| Formula | Symmetry | System | Theory | Bader charge of the Sb atom (defect charge +3) [e] | Bader charge of the Sb atom (defect charge +1) [e] |
|---|---|---|---|---|---|
| MgZnO2 | Pmc21 | Sb on Zn's site, an ordered alloy | r²SCAN | 2.93 | 1.90 |